Formula & Space group & System & Functional & Remark & Result \\
\hline
RhPt4Cu7 & P-3m1 & Al substituting for Pt (site 2 of 2), 25% Al & MS1 & - & density of states within about 0.4 eV of the Fermi level 0.568 states/eV per atom \\
D019 WIr3 & P63/mmc & - & TASK & - & density of states within about 0.4 eV of the Fermi level 0.518 states/eV per atom \\
Ca₄LaSe₅ & I4/mmm & neutral vacant selenium site (Va_Se) (next to 2 Ca and 4 La), 30-atom cell & DFT-HSE06 & - & density of states within about 0.4 eV of the Fermi level 0.208 states/eV per atom \\
C40 niobium disilicide & P6₄22 & - & DFT-r2SCAN & - & density of states within about 0.4 eV of the Fermi level 0.304 states/eV per atom \\
Ti₆Ge₂Si & P31m & neutral vacant germanium site (Va_Ge), 54-atom cell & DFT-HSE06 & - & density of states within about 0.4 eV of the Fermi level 0.484 states/eV per atom \\
ordered TiS₀.₅SeTe₀.₅ & Pm & - & vdW-DF-C09 & - & density of states within about 0.4 eV of the Fermi level 0.385 states/eV per atom \\
TaNb₂W₅ & I4/mmm & - & DFT-r2SCAN & - & density of states within about 0.4 eV of the Fermi level 0.516 states/eV per atom \\
pentatitanium trisilicide & P6₃/mcm & substitutional rhodium impurity at the titanium site (Rh_Ti) (8-fold site), 1 in 20 & r²SCAN+SOC & - & density of states within about 0.4 eV of the Fermi level 0.674 states/eV per atom \\
ZrTiVN₃ & P3m1 & substitutional hafnium impurity at the zirconium site (Hf_Zr), 1 in 4 & DFT (LDA) & doubtful: the cells may differ in a second way, such as a distortion that only some of them made, so their differences needn't come from the stated change & density of states within about 0.4 eV of the Fermi level 0.505 states/eV per atom \\
TaNbMoAl9 & Cm & neutral Nb-on-Al antisite (next to 8 Al, 2 Mo and 2 Ta), 36-atom cell & DFT-r2SCAN & - & density of states within about 0.4 eV of the Fermi level 0.275 states/eV per atom; spin polarisation near the Fermi level 1.20 %; net spin moment of the cell 0.645 μB; largest spin moment on one atom 0.234 μB \\
LaPt₄Pd & P-6m2 & - & DFT-r2SCAN & - & density of states within about 0.4 eV of the Fermi level 0.629 states/eV per atom \\
PtPdAgGa & P4mm & substitutional tin impurity at the gallium site (Sn_Ga), 1 in 8 & mBEEF & - & density of states within about 0.4 eV of the Fermi level 0.271 states/eV per atom \\
Y₆PdIn₂ & P-62m & substitutional zirconium impurity at the yttrium site (Zr_Y) (14-fold site), 1 in 18 & r²SCAN+SOC & - & density of states within about 0.4 eV of the Fermi level 1.270 states/eV per atom \\
Pb₂AsI & R3m & neutral arsenic antisite on the lead site (As_Pb) (3-fold site), 28-atom cell & DFT-PBEsol & - & density of states within about 0.4 eV of the Fermi level 0.222 states/eV per atom \\
TiTaNbCo9 & P4mm & - & DFT-r2SCAN & - & density of states within about 0.4 eV of the Fermi level 0.933 states/eV per atom \\
Ba3Co4Ge4 & I-43m & neutral Ba vacancy, 33-atom cell & DFT-r2SCAN & doubtful: a missing or small moment may come from starting with too little spin, or none & density of states within about 0.4 eV of the Fermi level 0.805 states/eV per atom \\